Computed values

| crystal | space group | system | theory | remark | migration energy in the (001) plane [eV] | upper bound on the migration barrier for three-dimensional diffusion [eV] | E_saddle,max (solute hops) − E_min (solute–vacancy pair) [eV] |
|---|---|---|---|---|---|---|---|
| MoP | P-6m2 | vacancy-assisted tin migration, replacing molybdenum, with a molybdenum-site vacancy as its partner | optB86b-vdW on r²SCAN geometries | not checked against measurements; a structure wasn't relaxed in its final electronic state; an upper bound; activation energies built on it missed their lab check | 3.72 | 4.33 | 0.67 |